DFT results

vapor-phase elimination of atomic Cl from GeCl2(CO) to give GeCl(CO) by PBE0-D3(BJ)//ωB97X-D3(BJ) (remark: not checked against measurements) -> bond dissociation energy D_0 3.61 eV
P21/c monoclinic phase of ZrO2 with La dopants on 6.25% of cation sites and Ta co-dopants on 6.25%, εxx = εyy = +2% referred to the polar phase's (001) plane, this phase's own lowest-energy orientation, one SQS realization, Zr28La2Ta2O64 by r²SCAN+rVV10 -> effective coordination number (ECN) of La 6.7, mean bond length around La 2.358 angstrom, effective coordination number (ECN) of Zr 6.6, mean bond length around Zr 2.141 angstrom, effective coordination number (ECN) of Ta 6.2, mean bond length around Ta 2.034 angstrom
SiC (space group P63mc), single Shockley stacking fault (4,2) on (0001), 6H polytype, Zhdanov numbers counted towards the Si face, with 10×10²⁰ free electrons per cm³ by HSE06 on r²SCAN geometries (remark: not checked against measurements; the cell has little or no gap) -> fault energy per unit area -26.7 mJ/m²
melt-quenched amorphous InGaZnO4 (quench rate 270 K/ps), O atom (bonded to 2 In, 1 Ga and 1 Zn; 3.24 Å from the defect) at an O vacancy (charge 0; the missing O was bonded to 2 In and 2 Zn; nearest metals Zn at 1.5 Å, Zn at 1.9 Å, In at 1.9 Å, In at 2.4 Å and Ga at 3.5 Å) by LAK on r²SCAN geometries (remark: such values missed their lab check; a learned potential made the glass; the sign means little, as η is near 1) -> ¹⁷O quadrupole coupling C_Q (eQV_zz/h) -1.70 MHz